wurtzite AlN co-doped with Zn (8.33% of cation sites) and Ti (8.33% of cation sites), (0001) film, in-plane biaxial strain 0%, a single quasi-random Al40Zn4Ti4N48 configuration; r2SCAN+rVV10 (remark: not checked against measurements); lattice constant a: 3.137 Å; lattice constant c: 4.988 Å
amorphous multicomponent oxide with In, Ga and Zn cations in a mole ratio of 3:1:1, In atom (bonded to 6 O; 3.44 Å from the defect) at an O vacancy (charge +2; the missing O was bonded to 2 In and 1 Ga; nearest metals Ga at 1.9 Å, In at 2.2 Å, In at 2.2 Å, In at 3.4 Å and In at 3.8 Å); LAK on r2SCAN geometries (remark: such values missed their lab check, which had only other elements; a learned potential made the glass; includes a lasting rearrangement of the glass); C_Q(¹¹⁵In): -195 MHz
Mo2C (space group Pbcn); RPBE on rescaled r2SCAN geometries; enthalpy of formation: -0.18 eV atom⁻¹ [lab value: formation enthalpy = -52.3 kJ/mol (orthorhombic, 298 K)]
first transition state in the aqueous cleavage of the B-O bond of [B(OH)3-OH]⁻ by H2O2 (keeping its O-O bond), 3 further explicit waters, etchant at 1 mol/L, dissociative path; at this point: B-O breaks and H transfer; ωB97M-V/SMD//B3LYP-D4; Wiberg bond index (WBI) for the B-O bond to the departing group: 0.27; IAO atomic charge at the B centre: 0.93 e; charge of the departing O atom in the intrinsic atomic orbital basis: -0.74 e